Computed values

Formula  Method  Si-Br bond length in the transition state (breaking bond) [Å]  TS imaginary mode frequency with a frozen slab (absolute value) [cm-1]  net Bader charge on the adsorbate in the activated complex [e]  ΔE_ZPE‡ for the forward reaction [eV]
cleavage of adsorbed SiBr3CH3 into adsorbed SiBr2CH3 and one Br adatom on the Si-terminated (021) face of TiSi2 in the C49 structure (lattice constants ordered a < c < b)  rev-vdW-DF2  2.59  70  -0.34  -0.03